First-principles data

## Sr3Cu2O7 (I4/mmm)
DFT (r2SCAN) results
mean Bader charge (Sr): 1.61 e
mean Bader charge (Cu): 1.44 e
mean Bader charge (O): -1.10 e

## InCa2LiGe2 (Pnma, No. 62)
DFT (r2SCAN) results
mean Bader charge (Li): 0.85 e
mean Bader charge (Ca): 1.36 e
mean Bader charge (In): -0.08 e
mean Bader charge (Ge): -1.75 e